{"compound": "bare Ru(0001) versus amorphous Si3N4 with 4.3 F and 4.3 NH per nm²", "system": "initial uptake of tricarbonyl(trimethylenemethane)ruthenium with no inhibitor, at 10 Pa precursor", "method": "transition-state theory on r²SCAN+rVV10 (no better than guessing on published processes)", "remark": "this method missed its lab check on sticking probabilities; first steps on ideal surfaces, not a film's selectivity; one patch of a glass that a learned potential made; the slab has a lower form; this approach missed its lab check on selectivity; uptake on Ru(0001) may be too high; uptake on fluorinated Si3N4 may be too low", "log10 of the uptake rate on Ru(0001) over that on fluorinated Si3N4 (150 °C)": 15.0}